First-principles data

Crystal	Symmetry	Case	experimental value	Functional	Result
MnTlCs2Cl6	R-3m, rhombohedral	-	-	r²SCAN+U	density ρ 4.04 g/cm3; energy relative to competing phases 29 meV/atom; total DOS at the Fermi energy 0.10 per eV per atom
Ca3Ba2Sb3	P63/mcm, hexagonal	-	-	GGA-PBE	density ρ 4.23 g/cm3; cohesive energy E_c 3.14 eV per atom; total DOS at the Fermi energy 0.35 per eV per atom
NaAl2H7	Imma	-	-	r2SCAN meta-GGA	density ρ 1.38 g/cm3; cohesive energy E_c 2.60 eV per atom
ZrTbF7	P21/m, monoclinic	-	-	GGA-PBE	density ρ 4.36 g/cm3; energy relative to competing phases -17 meV/atom
RbCuF4	I4/mcm	-	-	r2SCAN meta-GGA	density ρ 4.33 g/cm3; cohesive energy E_c 3.56 eV per atom
FeF4	P-1	-	-	GGA-PBE	density ρ 2.51 g/cm3; energy relative to competing phases 18 meV/atom; cohesive energy E_c 3.83 eV per atom
FeMn2F6	P-31m, trigonal	-	-	GGA-PBE	density ρ 4.03 g/cm3; energy relative to competing phases 65 meV/atom; cohesive energy E_c 4.33 eV per atom
V3NiS6	P-1, triclinic	spin-restricted	-	r2SCAN meta-GGA	density ρ 4.29 g/cm3; cohesive energy E_c 4.58 eV per atom; total DOS at the Fermi energy 0.776 per eV per atom
Pb3ZnCa5	P63/mcm, hexagonal	-	-	r2SCAN meta-GGA	density ρ 5.51 g/cm3; energy relative to competing phases 53 meV/atom; cohesive energy E_c 2.85 eV per atom; total DOS at the Fermi energy 0.73 per eV per atom
GaNi2Ca2Si3	Amm2, orthorhombic	-	-	r2SCAN meta-GGA	density ρ 4.23 g/cm3; energy relative to competing phases 33 meV/atom; cohesive energy E_c 4.38 eV per atom; total DOS at the Fermi energy 0.44 per eV per atom
GaNb2N	P63/mmc, hexagonal	-	-	r2SCAN meta-GGA	density ρ 8.10 g/cm3; energy relative to competing phases 82 meV/atom; cohesive energy E_c 5.93 eV per atom; total DOS at the Fermi energy 0.28 per eV per atom
γ-FeO2H	Cmc21, orthorhombic	-	density 3.96 g/cm³ (lepidocrocite, γ, calculated from X-ray cell)	r²SCAN+U+rVV10	density ρ 4.01 g/cm3; energy relative to competing phases 31 meV/atom